a-Ga$_{2}$O$_{3}$, O atom (bonded to 3 Ga; 2.59 Å from the defect) at an O vacancy with one H 2.6 Å away (charge -1; as H on metal; the missing O was bonded to 4 Ga; the metals nearest to the vacant site are Ga at 1.5 Å, Ga at 1.8 Å, Ga at 2.3 Å, Ga at 2.3 Å and Ga at 3.3 Å) by DFT-r2SCAN (remark: not checked against measurements; a learned potential made the glass; metals trap two of the electrons; without the cell's charged background, about 0.2 eV higher per unit of positive charge; with the core hole its sign may differ) -> initial-state contribution to the O 1s binding energy shift from the average over O atoms in the defect-free film -0.11 eV, initial-state O 1s core-level shift (CLS) from the same atom's binding energy in the pristine structure -0.04 eV
a-SiO$_{2}$ (1.4 free OH nm⁻²), etch step (*O)SiF3 + H2O(g) → *OH + SiF3(OH)(g) (H2O breaking the last Si-O back bond; once the site has reacted with 2 HF), at the Si that starts bonded to F at 1.56, F at 1.57, F at 1.58 and O at 1.59 Å, whose 1.59 Å bond breaks, 1.45 nm² cell by RPBE//r2SCAN+rVV10 (remark: not checked against measurements; one patch of a glass that a learned potential made; one site of one small amorphous model; the surface is metastable, as it has a lower form) -> initial-state adsorption energy E$_{ad}$ (negative for binding) -0.02 eV, energy of the separated products relative to the separated reactants -0.04 eV, reaction energy from separated reactants to separated products at the most favorable site found -0.10 eV, relative energy of the adsorbed product state (separated reactants = 0) 0.08 eV, E$_{des}$ of the gaseous product -0.12 eV
zincblende SiGe, Cr at the Si position (Cr$_{Si}$), an ordered alloy, charge 0, spin 1, about Td symmetry, nucleus: Si with 4 Ge at 2.39 to 2.40 Å, 3.92 Å from the atom with the most spin, mean of 12 alike by DFT-HSE06 (remark: may be spin-contaminated) -> Voronoi spin population of the atom -0.018 electrons, net s-electron spin within the atom's projector augmented-wave sphere 0.001 electrons, net p-electron spin within the atom's projector augmented-wave sphere -0.005 electrons, d-orbital spin population in the atom's PAW sphere -0.002 electrons
the reaction CH2NH* → CH2N* + H* on Al-terminated NiAl(100) by RPBE//rev-vdW-DF2 (remark: not checked against measurements) -> energy of reaction with all species adsorbed separately 0.43 eV
gas-phase dissociative ionization e⁻ + SiCl(NMe2)2 → Si(NMe2)2⁺ + Cl + 2 e⁻ by CCSD(T)//ωB97X-D3(BJ) (remark: not checked against measurements) -> thermochemical onset at 0 K 10.36 eV
strontium-doped Hf$_{0.5}$Zr$_{0.5}$O$_{2}$ in the polar Pca2_1 phase, Sr on 6.25% of cation sites with compensating V_O on 3.12% of O sites, clamped to the polar phase's (001) plane at +2% biaxial strain, in its own lowest orientation, one quasi-random Hf15Zr15Sr2O62 cell by r2SCAN+rVV10 (remark: not checked against measurements) -> film energy relative to the polar orthorhombic phase (Pca2_1) film -18.6 meV per formula unit
Bi at the Σ3 (112)[1-10] symmetric tilt grain boundary in bcc Mo, substituting for Mo 1.4 Å from the boundary plane, one solute atom per 0.73 nm² by DFT-r2SCAN (remark: this method missed its lab check) -> ΔE$_{seg}$ (bulk Mo substitutional reference, negative = exothermic segregation) -0.46 eV
uncovered (0001) face of cobalt, surface Co atom (bonded to 9 Co, and to C and W of the adsorbate; 0.1 Å above the adsorbate-free surface's top heavy atom; one of 2 alike) beside intact adsorbed W(CO)6, coverage 1.19 per nm² by r2SCAN ΔSCF on r2SCAN+rVV10 geometries (remark: its lab check passed, but had no case like this; its calibration, in a metal, may not carry over; at best metastable, as a reacted form is lower; about the mean of a spin-split line) -> BE(Co 2p3/2) relative to the Fermi edge with single-line experimental calibration 778.49 eV
amorphous In-Ga oxide (In:Ga = 2:1), O atom (neighbours In at 2.11 Å (which has 6 O), In at 2.18 Å (4 O), In at 2.24 Å (5 O), In at 2.52 Å (7 O); 3.46 Å from the defect) at an O vacancy holding one H (charge -1; as H on metal; the missing O was bonded to 2 In and 2 Ga; nearest metals In at 1.6 Å, In at 2.0 Å, Ga at 2.2 Å, Ga at 3.0 Å and Ga at 3.3 Å) by HSE06 on r2SCAN geometries (remark: such values missed their lab check; a learned potential made the glass; it may ionize in a larger cell; metals trap two of the electrons, and in HSE06 such forms are almost never as stable as charge +1; includes a lasting rearrangement of the glass) -> electric quadrupole coupling constant C_Q of the O-17 nucleus 1.78 MHz, EFG tensor asymmetry 0.86
initially bare Si(100), with buckled dimers (p(2×2)), after adding 10.2 Cl per nm², one impact of a neutral 15 eV Ar atom, incident along the normal, aimed at a point 0.1 Å from the highest atom, which is Cl, on a line that passes 0.10 Å from Cl 1.0 Å above the top and 1.68 Å from Si at the top, slab at 0 K, depths below the host's highest atom, negative above it by r2SCAN molecular dynamics (remark: one trajectory, not a mean) -> projectile–nearest-atom separation at 107.2 fs 3.32 angstrom, projectile–nearest-atom separation at 149.2 fs 3.69 angstrom, projectile–nearest-atom separation at 233.2 fs 3.91 angstrom, projectile–nearest-atom separation at 359.2 fs 3.71 angstrom, projectile–nearest-atom separation at 485.2 fs 3.67 angstrom, projectile–nearest-atom separation at 569.2 fs 4.03 angstrom
hydroxylated wurtzite ZnO(10-10), with 3.0 terminal OH, 3.0 bridging OH and 3.0 H2O per nm², reaction O-H* + SiH(NMe2)3 → O-SiH(NMe2)2* + HNMe2 (first ligand exchange), 1.34 nm² cell by rev-vdW-DF2//r2SCAN+rVV10 (remark: not checked against measurements; the by-product is still bonded) -> energy change from separated reactants to products still adsorbed on the surface -0.28 eV, desorption energy of the volatile product 0.00 eV
amorphous mixed oxide of indium, gallium and zinc in the atomic proportions 1:4:1, Ga atom (bonded to 5 O; 3.66 Å from the defect) at an O vacancy holding one H (charge -1; as H on metal; the missing O was bonded to 3 Ga and 1 Zn; nearest metals Ga at 1.5 Å, Ga at 1.8 Å, Zn at 2.2 Å, Ga at 2.4 Å and Zn at 3.4 Å) by DFT-r2SCAN (remark: such values missed their lab check; a learned potential made the glass; it may ionize in a larger cell; metals trap two of the electrons, and in HSE06 such forms are almost never as stable as charge +1) -> C_Q (e²qQ/h) of ⁷¹Ga 16.9 MHz, EFG tensor asymmetry 0.23
AuAl$_{2}$ [Fm-3m], isolated [110] wire in vacuum, 1.16 nm in diameter,, 25 atoms per repeat, as Al16Au9 by RPBE on rescaled r2SCAN geometries -> electronic density of states at the Fermi energy, N(E$_{F}$) 0.447 states/(eV atom)
bare TiN(100) surface, etch step *NH2 + *NH → *N + NH3(g) (NH3 forming from NH2 and a neighbouring NH; once the site has reacted with 3 HBr), 1.16 nm² cell by rev-vdW-DF2//r2SCAN+rVV10 (remark: not checked against measurements; a higher saddle may lie on the way; its electronic state is in doubt; the initial surface may have a lower form; the reference surface relaxed to a lower form; the saddle covers only a later part of the step) -> overall activation energy with desorption included, taken as the largest climb from any state to a later one 1.10 eV
Sc at the Cu(111)/TiN(111) coincidence interface with N-terminated TiN, one solute atom per 0.66 nm², matched at 4:3 surface cells, rotated by 30°, TiN strained by -2.4% and -2.4% by RPBE (remark: not checked against measurements; an idealized interface, with no sites tried inside the TiN; the two sides sheared, so it depends on the coverage) -> energy change on moving the solute from a substitutional site in bulk Cu to the most stable segregation site -2.51 eV
intermediate species in the vapor-phase ligand exchange of WH$_{2}$Cl$_{4}$ with BH$_{3}$ producing WH$_{3}$Cl$_{3}$ and BH$_{2}$Cl, singlet, with both the old and the new bonds by ωB97X-D3(BJ) -> boron–chlorine distance for the bond that the reaction forms 1.91 angstrom, Mayer bond order of the new B–Cl bond made by the reaction 0.82
Ni$_{2}$Al$_{3}$ [P-3m1], F at a vacancy of Ni near Ni on Al's site, replacing one 1a Al atom by PBEsol + defect scattering theory (remark: not checked against measurements) -> direction-averaged residual resistivity per atomic percent in the dilute limit 35.9 μΩ cm per at.%
monoclinic HfO2 [P21/c], Ti on Hf's site next to interstitial H, net spin 0 μB at charge -1 and 1 μB at charge -2, in a metastable form at charge -1 by HISS (remark: one charge is never the lowest (negative U); the pair isn't bound at some charges; the host also self-traps holes; such values missed their lab check) -> vertical photoluminescence energy for hole capture at charge -2 2.95 eV, vertical photoionisation energy for hole release from charge state -1 5.29 eV
amorphous mixed oxide of indium, gallium and zinc in the atomic proportions 2:1:3, O atom (bonded to 1 In, 1 Ga and 1 Zn at 1.84 to 2.08 Å), defect-free, quenched sample 5 by LAK on r2SCAN geometries (remark: such values missed their lab check; a learned potential made the glass) -> electric quadrupole coupling constant C_Q of the O-17 nucleus 4.49 MHz
indium zinc oxide (amorphous, 5 In per 1 Zn), O atom (neighbours Zn at 2.11 Å (which has 5 O), Zn at 2.16 Å (4 O), In at 2.17 Å (5 O), In at 2.18 Å (3 O); 2.62 Å from the defect) at an O vacancy (charge 0; the missing O was bonded to 2 In and 1 Zn; nearest metals In at 1.2 Å, In at 2.1 Å, Zn at 2.2 Å, Zn at 3.1 Å and In at 3.4 Å), 1 eV broadening, energy scale calibrated to ZnO's measured peak by r2SCAN with a full core hole (remark: such values missed their lab check; a learned potential made the glass) -> energy of the 5th of 5 peaks in the oxygen K-edge X-ray absorption spectrum 545.1 eV
HfSiO$_{4}$ [I4$_{1}$/amd], P at the Si position adjacent to antisite Si on the Hf sublattice (P$_{Si}$–Si$_{Hf}$), charge -1 by DFT-r2SCAN (remark: such values missed their lab check; the frozen core may make Si's shifts 10 to 20% too large) -> initial-state Si 2p core-level shift ΔE$_{B}$ with respect to the perfect crystal for the atom at 2.0 Å from the defect centre -1.62 eV, initial-state Si 2p core-level shift ΔE$_{B}$ with respect to the perfect crystal for the atom at 2.8 Å from the defect centre -0.77 eV, initial-state Si 2p core-level shift ΔE$_{B}$ with respect to the perfect crystal for the atom at 4.0 Å from the defect centre -0.42 eV, initial-state Si 2p core-level shift ΔE$_{B}$ with respect to the perfect crystal for the atom at 4.4 Å from the defect centre -0.79 eV
adsorbate-free InSb(110), reaction Ga(C2H5)3(g) → Ga(C2H5)2* + C2H5* (dissociative adsorption; Ga(C2H5)2 goes to the Sb atom and C2H5 to the In atom) at two bonded surface atoms (bare In and bare Sb), 1.80 nm² cell by HSE06-D3(BJ)//r2SCAN+rVV10 (remark: r2SCAN+rVV10 missed its lab check on barriers) -> transition-state energy relative to the adsorbed state 0.27 eV, apparent barrier referenced to separated reactants -0.82 eV, reverse activation barrier E$_{a}$(rev) 0.51 eV, effective energy barrier (largest climb from any state to any later state on the path) 0.27 eV
in-plane Mg diffusion at the Rh(111)/TiN(111) coincidence interface (Ti-terminated TiN), matched at 16:13 surface cells, rotated by 13.9°, TiN strained by -0.4% and -0.4% by DFT-r2SCAN (remark: this method missed its lab check; an idealized interface; metastable, as the host can rebuild around the defect) -> ΔE(Mg_Rh–V_Rh) vs. the lowest-energy Mg configuration there 1.39 eV
otherwise clean germanium (001)-(2×1) surface, reaction GaCH3* → Ga* + CH3* (decomposition of an adsorbed fragment; the group's CH3 moves to a surface Ge atom that is three or more bonds from its site) bridging neighbouring atoms of two dimers in one row (Ge and Ge), 2.56 nm² cell by HSE06-D3(BJ)//r2SCAN+rVV10 (remark: not checked against measurements) -> reaction energy (ΔE$_{rxn}$) -0.28 eV, ΔE$_{r}$ (product at best site found) -0.80 eV